Simulation summary

We ran r²SCAN+rVV10 on CuAu(101) on YOF(0001) (rhombohedral oxyfluoride structure) (remark: this method failed a lab check: a work of adhesion's change between two substrates) and found that its W_sep is 0.47 J m-2, its effective work of adhesion min(W_sep, 2γ_metal) is 0.47 J m-2 and its wetting angle is 132 deg.
When orthorhombic NiSi(001) on an InSe(0001) [P-6m2] substrate is calculated with r²SCAN+rVV10 (remark: this method failed a lab check: work of separation), the W_sep is 0.46 J m-2.
We ran r²SCAN+rVV10 on trigonal Ag2F(01-11) on a cubic Fe(110) substrate and found that its W_sep is 2.51 J m-2, its minimum interfacial distance is 2.17 Å and its contact potential difference Φ(film) − Φ(substrate) is -0.25 eV.
We ran r²SCAN+rVV10 on layered LiNbO2(0001) on a columbite-type MgNb2O6(100) substrate and found that its W_sep is 2.68 J m-2, its minimum interfacial distance is 1.97 Å and its interfacial dipole shift is -0.75 eV.
We ran r²SCAN+rVV10 on Fm-3m Pt(111) on P-6m2 WN(0001) and found that its W_sep is 7.14 J m-2, its minimum interfacial distance is 2.67 Å and its contact potential difference Φ(film) − Φ(substrate) is 0.48 eV.
We ran r²SCAN+rVV10 on orthorhombic Sr3Sn2O7(100) on an orthorhombic PdSe2(001) substrate and found that its W_sep is 0.48 J m-2, its minimum interfacial distance is 2.57 Å and its interfacial dipole shift is -1.21 eV.
We ran r²SCAN+rVV10 on hexagonal TaSi2(10-10) on a cubic RuTe2(110) substrate (remark: this method failed a lab check: work of separation) and found that its W_sep is 2.60 J m-2.
When rhombohedral InSe(0001) on an orthorhombic YAlO3(110) substrate is calculated with r²SCAN+rVV10, the W_sep is 0.33 J m-2, the minimum interfacial distance is 3.04 Å and the interfacial dipole shift is -0.01 eV.
We ran r²SCAN+rVV10 on face-centered cubic Rh(111) on a rhombohedral Sb2Te3(0001) substrate (remark: this method failed a lab check: work of separation) and found that its W_sep is 1.89 J m-2.
We ran r²SCAN+rVV10 on monoclinic As2Se3(010) on an orthorhombic InOF(101) substrate and found that its W_sep is 0.40 J m-2, its minimum interfacial distance is 2.74 Å and its interfacial dipole shift is -0.62 eV.
When tetragonal Ti5Se4(100) on a tetragonal InGaP2(100) [zincblende (110)] substrate is calculated with r²SCAN+rVV10 (remark: this method failed a lab check: work of separation), the W_sep is 0.47 J m-2.
When cubic NbN(100) on a defect chalcopyrite ZnIn2Te4(100) substrate is calculated with r²SCAN+rVV10 (remark: this method failed a lab check: work of separation), the W_sep is 0.69 J m-2.
We ran r²SCAN+rVV10 on cubic ZrIr3(110) on a B2 LiTl(110) substrate and found that its W_sep is 3.07 J m-2, its minimum interfacial distance is 2.49 Å and its contact potential difference Φ(film) − Φ(substrate) is 1.21 eV.
When monoclinic Y2MoO6(010) on an orthorhombic Sr2Si(001) substrate is calculated with r²SCAN+rVV10, the W_sep is 1.25 J m-2, the minimum interfacial distance is 2.40 Å and the interfacial dipole shift is 2.18 eV.
When trigonal La2O3(0001) on a cubic HfO2(111) substrate is calculated with r²SCAN+rVV10, the W_sep is 1.41 J m-2, the minimum interfacial distance is 1.95 Å and the interfacial dipole shift is -1.11 eV.
When orthorhombic LaScO3(001) on an orthorhombic NiFe2O4(100) [spinel (110)] substrate is calculated with r²SCAN+rVV10, the W_sep is 2.59 J m-2, the minimum interfacial distance is 1.89 Å and the interfacial dipole shift is -1.51 eV.
When GaSe(0001) [P63/mmc] on a rhombohedral Sb2Te3(0001) substrate is calculated with r²SCAN+rVV10, the W_sep is 0.22 J m-2, the minimum interfacial distance is 3.72 Å and the interfacial dipole shift is -0.05 eV.
We ran r²SCAN+rVV10 on FeB-type TiB(210) on a hexagonal CdSe(10-10) substrate (remark: this method failed a lab check: work of separation) and found that its W_sep is 1.38 J m-2.
When γ-Sr2GeSe4(010) on an anosovite-type Ta3N5(001) substrate is calculated with r²SCAN+rVV10, the W_sep is 0.86 J m-2, the minimum interfacial distance is 2.53 Å and the interfacial dipole shift is -0.60 eV.
We ran r²SCAN+rVV10 on orthorhombic Si2N2O(110) on a monoclinic La2SiO5(010) substrate and found that its W_sep is 1.73 J m-2, its minimum interfacial distance is 1.62 Å and its interfacial dipole shift is 1.26 eV.
When Pmc21 InGaN2(010) [wurtzite (10-10)] on P63mc ZnO(10-10) is calculated with r²SCAN+rVV10, the W_sep is 3.22 J m-2, the minimum interfacial distance is 1.97 Å and the interfacial dipole shift is -0.41 eV.
We ran r²SCAN+rVV10 on W(110) on TiSi(110) (FeB structure) and found that its W_sep is 4.15 J m-2, its effective work of adhesion min(W_sep, 2γ_metal) is 4.15 J m-2, its wetting angle is 86 deg and its equilibrium interfacial distance d_0 is 1.91 Å.
When A15 Nb3Au(110) on a rhombohedral LaAlO3(11-20) substrate is calculated with r²SCAN+rVV10 (remark: this method failed a lab check: work of separation), the W_sep is 2.23 J m-2.
When F-43m AlAs(110) on F-43m SiGe(110) is calculated with r²SCAN+rVV10, the W_sep is 2.37 J m-2, the minimum distance across the interface is 2.38 Å and the potential step due to the interface dipole is -0.43 eV.
We ran r²SCAN+rVV10 on cubic PtAl(111) on a zircon-type ZrSiO4(100) substrate (remark: this method failed a lab check: work of separation) and found that its W_sep is 1.37 J m-2.
When tetragonal Pt2Si(101) on a cubic AlP(110) substrate is calculated with r²SCAN+rVV10 (remark: this method failed a lab check: work of separation), the W_sep is 1.72 J m-2.
When orthorhombic ScAlN2(010) [wurtzite (10-10)] on a rhombohedral RbTbS2(10-11) substrate is calculated with r²SCAN+rVV10, the W_sep is 0.78 J m-2, the minimum interfacial distance is 2.71 Å and the interfacial dipole shift is 1.25 eV.
We ran r²SCAN+rVV10 on tetragonal CaMoO4(112) on a tetragonal TeO2(110) substrate and found that its W_sep is 0.65 J m-2, its minimum interfacial distance is 2.45 Å and its interfacial dipole shift is 0.41 eV.
When Pm-3m YZn(111) on R-3m Sb(0001) is calculated with r²SCAN+rVV10, the W_sep is 2.16 J m-2, the minimum interfacial distance is 2.85 Å and the contact potential difference Φ(film) − Φ(substrate) is -1.71 eV.
When face-centered cubic Ag(100) on a cation-ordered rock-salt Li3NbO4(100) substrate is calculated with r²SCAN+rVV10 (remark: this method failed a lab check: work of separation), the W_sep is 0.74 J m-2.
When P63/mmc Sr(0001) on Pm-3m LaAlO3(110) is calculated with r²SCAN+rVV10 (remark: this method failed a lab check: work of separation), the W_sep is 1.14 J m-2.
When P4/mmm FePd(100) on Fm-3m NiSi2(110) is calculated with r²SCAN+rVV10, the W_sep is 3.38 J m-2, the minimum interfacial distance is 2.50 Å and the contact potential difference Φ(film) − Φ(substrate) is -0.50 eV.